According to r²SCAN+rVV10, SiMe3(OMe) adsorbed on Ru(0001), with a full layer of H in fcc hollows (coverage 0.99 per nm², intact) has a net atoms-in-molecules (Bader) charge on the adsorbate of -0.02 e and a work function change upon adsorption of -0.41 eV.